Simulation summary

[rev-vdW-DF2] Ni(CO)4 on Al/Ni-terminated NiAl(110) with 3.2 preadsorbed CH3 per nm², simulation cell of 0.94 nm² in the surface plane (remark: it may split as it lands): shortest adsorbate-surface Ni-Ni bond length = 2.53 Å, smallest bond length between Ni of the adsorbate and Al of the surface = 2.69 Å, smallest bond length between C of the adsorbate and Ni of the surface = 1.79 Å, d_max(Ni-C) within the adsorbate = 2.12 Å, d_max(C-O) within the adsorbate = 1.18 Å
[rev-vdW-DF2] NiCp(NO) adsorbed on Ni(111): shortest adsorbate-surface Ni-Ni bond length = 2.41 Å, smallest bond length between N of the adsorbate and Ni of the surface = 1.85 Å, smallest bond length between O of the adsorbate and Ni of the surface = 2.00 Å, d_max(Ni-C) within the adsorbate = 2.14 Å, longest C-C bond length in the adsorbate = 1.44 Å, d(Ni–N) in the adsorbate = 1.82 Å